- interface between Ti5Si3 and Si(100), with As segregated at the interface: r2SCAN with HSE06 band edges (remark: this method failed its lab check) Ec − EF at the interface 0.22 eV, EF − Ev at the interface 0.89 eV